TiSiC2 in Ima2, no. 46 was studied in PBE0 (remark: doubtful: it includes the strain energy of another functional's geometry), where its energy relative to the R3m ordering equals 24.13 meV atom⁻¹.